* clean monoclinic HfO2(-111) surface, surface Hf atom (bonded to 5 O, and to 2 F of the adsorbate; 1.3 Å below the adsorbate-free surface's top heavy atom) beside reacted ClF3 (split into ClF (on O) and 2 × F (on Hf)), coverage 0.76 per nm²: HSE06 ΔSCF on r2SCAN+rVV10 geometries (remark: its lab check passed, but had no case like this; its calibration, in a metal, may not carry over; other products may be lower; less sure for a transition metal in a compound) Hf 4f7/2 binding energy (referenced to the vacuum level of the adsorbate-free surface, calibrated to one measured line) 21.84 eV
* SiO2 (amorphous, 4.1 surface OH per nm²), Hf atom (in a molecule with no bond to the surface; bonded to 2 Cl and 10 C) of intact adsorbed HfCp2Cl2, coverage 0.69 per nm²: HSE06 ΔSCF on r2SCAN+rVV10 geometries (remark: its lab check passed, but had no case like this; one small patch, and a learned potential made the glass; the surface is metastable, as it has a lower form; its calibration, in a metal, may not carry over; less sure for a transition metal in a compound) Hf 4f7/2 binding energy (referenced to the vacuum level of the adsorbate-free surface, calibrated to one measured line) 21.82 eV